Formula  Symmetry  System  Theory  Remark  Result
LaRuIn4  -  (001) surface slab, about 15 Å thick (on the ordered crystal's own axes), with Sn for the outermost In  HSE06  -  D(E) averaged from about 0.2 eV below to about 0.2 eV above E_F 0.332 states/eV per atom
monoclinic Ca3Mg2Ga4(010)  C2/m  9.0 Å film  BEEF-vdW  -  D(E) averaged from about 0.2 eV below to about 0.2 eV above E_F 0.573 states/eV per atom
Hf2Ni2Ga  -  (101) film, about 12 Å thick (on the ordered crystal's own axes), with Co for the outermost Ni  PBEsol  -  D(E) averaged from about 0.2 eV below to about 0.2 eV above E_F 0.732 states/eV per atom
hexagonal IrGa2(10-10)  P-62m  6.1 Å film  GAM  doubtful  D(E) averaged from about 0.2 eV below to about 0.2 eV above E_F 0.607 states/eV per atom
monoclinic Zr2FeSi2(010)  C2/m  3.9 Å film  SG4  -  D(E) averaged from about 0.2 eV below to about 0.2 eV above E_F 1.036 states/eV per atom
rhombohedral ScHfN2(11-20)  R-3m  9.5 Å film  HSE06  -  D(E) averaged from about 0.2 eV below to about 0.2 eV above E_F 0.348 states/eV per atom
rhombohedral Zr5C4  R-3m  -  OFR2  -  D(E) averaged from about 0.2 eV below to about 0.2 eV above E_F 0.431 states/eV per atom
Ti3In3Al2  P-62m  (10-10) surface, 12.8 Å film  r2SCAN  -  D(E) averaged from about 0.2 eV below to about 0.2 eV above E_F 0.651 states/eV per atom
Hf3TiP4  -  (11-20) surface slab, about 7 Å thick, with As for the outermost P  r2SCAN  -  D(E) averaged from about 0.2 eV below to about 0.2 eV above E_F 0.602 states/eV per atom
orthorhombic CaPdAs2  Cmcm  -  PBEsol  -  D(E) averaged from about 0.2 eV below to about 0.2 eV above E_F 0.337 states/eV per atom; polycrystalline shear modulus in the Voigt-Reuss-Hill approximation 22.82 GPa; aggregate Young's modulus Y (VRH) 62.63 GPa; Poisson's ratio (Voigt–Reuss–Hill average) 0.372; polycrystalline longitudinal sound velocity 4.303 km s⁻¹; polycrystalline shear wave velocity 1.940 km s⁻¹
TaNb11  -  (001) surface slab, about 15 Å thick, with Ti for the outermost Nb  r2SCAN  -  D(E) averaged from about 0.2 eV below to about 0.2 eV above E_F 1.276 states/eV per atom
CaIr2SiGe  P4/nmm  (100) surface, 8.3 Å film  PBEsol  -  D(E) averaged from about 0.2 eV below to about 0.2 eV above E_F 0.427 states/eV per atom
monoclinic La2PdZn(110)  P2_1/m  10.6 Å film  MS-PBEl  -  D(E) averaged from about 0.2 eV below to about 0.2 eV above E_F 1.047 states/eV per atom
tetragonal MgSc2Fe(110)  P4/mmm  8.8 Å film  MS1  -  D(E) averaged from about 0.2 eV below to about 0.2 eV above E_F 1.063 states/eV per atom
tetragonal SrZnIn2Sn(100)  I4mm  9.5 Å film  HSE06  -  D(E) averaged from about 0.2 eV below to about 0.2 eV above E_F 0.410 states/eV per atom
orthorhombic Ti2NbIn  Cmcm  -  HSE06  -  D(E) averaged from about 0.2 eV below to about 0.2 eV above E_F 0.733 states/eV per atom